First-principles data

compound	symmetry	system	theory	energy relative to the unstrained cell [meV/atom]	mean in-plane stress, positive in tension [GPa]
ordered Ge0.5Si0.5O2	Cmmm, orthorhombic	-1.5% isotropic strain within the (001) plane	PET-OMAD-S+D3(BJ) (machine-learned potential)	5.754	-7.493
HfZrO4	Cmmm	+1.5% biaxial strain in the (001) plane	PET-OMat-S (machine-learned potential)	6.012	4.853